Computed values

| Formula | Space group | System | Functional | Volume [Å3/atom] |
|---|---|---|---|---|
| orthorhombic Ca2Pt2Hg | Immm, #71 | - | HISS+SOC | 22.3 |
| monoclinic In2Al4PSb5 | Cm, #8 | (001) biaxial strain, ε = -1.2% | DFT-r2SCAN | 29.2 |